Calculated properties

compound  space group  system  method  remark  result
tetragonal silver gallium sulfide  -  Pt_Ag, 12.5% Pt doping  DFT-PBEsol  doubtful: the moment doesn't fit the electron count, so bands are partly filled on this k-mesh  net spin moment of the cell 0.852 μB; largest spin moment on one atom 0.365 μB
orthorhombic La5SnGe2  Fmmm, No. 69  V_La^× (8-fold site), 32-atom simulation cell, with respect to the elemental phases  DFT (LDA)  doubtful: it includes the strain energy of another functional's geometry  formation energy 2.01 eV
AsSeCl  C2/m  sheet, 1 layer  HSE06+D3  -  computed smallest direct gap 1.946 eV; hole mass (harmonic mean over directions) 0.738 m_e
hexagonal CaNi3Al2  P6/mmm, No. 191  Al_Ni^×, 36-atom host supercell  DFT-r2SCAN  -  mean outward shift of the defect site's first shell of neighbours 0.032 Å; largest shift of a host atom 0.136 Å
monoclinic Ag5Al6  C2/m, No. 12  -  DFT-r2SCAN  -  density of states within about 0.4 eV of the Fermi level 0.279 states/eV per atom
tetragonal Rb2MoCl4Br2  I4/mmm, No. 139  -  DFT-PBEsol  -  density of states within about 0.4 eV of the Fermi level 0.410 states/eV per atom; spin polarisation near the Fermi level 99.44 %; largest spin moment on one atom 1.427 μB
triclinic ScSeS  P-1, No. 2  (100) surface, 11.2 Å thick  r2SCAN+SOC  doubtful: the k-mesh, or the interpolation on it, may be too coarse  electron affinity 3.96 eV
triclinic SnSi6CGe6  P1, No. 1  -  rMS-RPBEl  -  density of states within about 0.4 eV of the Fermi level 0.070 states/eV per atom
Pd6Au5Al  Immm  (001) surface, 12.4 Å film  DFT-HSE06  -  density of states within about 0.2 eV of the Fermi level 0.227 states/eV per atom
Ag6Ga4Al2Se5S7  P1  -  SOGGA  doubtful: it includes the strain energy of another functional's geometry  energy of mixing from Ag3Ga2AlSe6 and Ag3Ga2AlS6 in the I-4 structure 6.035 meV/atom
Fe3CoNi12  Amm2  -  HISS  doubtful: it includes the strain energy of another functional's geometry  energy of mixing from CoNi3 and FeNi3 in the I4/mmm structure -1.842 meV/atom
Cu2SnBr6  -  Sn_Cu^× in a sheet, 36-atom host supercell  r2SCAN+D3(BJ)  doubtful  work function 5.34 eV
rhombohedral Sc4IrCu2In  R-3m, No. 166  -  r2SCAN+D3(BJ)  -  density of states within about 0.4 eV of the Fermi level 0.583 states/eV per atom
Ti4ZnN2  Cmcm  neutral C interstitial, 42-atom cell, from the pure elements  SevenNet-0 (machine-learned potential)  -  formation energy 0.85 eV
tetragonal BaScZn2  P4/mmm, No. 123  (110) surface, 5.0 Å thick  optB88-vdW  doubtful: it includes the strain energy of another functional's geometry  surface energy 0.97 J/m²
tetragonal TaMo2B2  P4/mbm, No. 127  -  DFT-r2SCAN  -  volume 11.8 Å³ per atom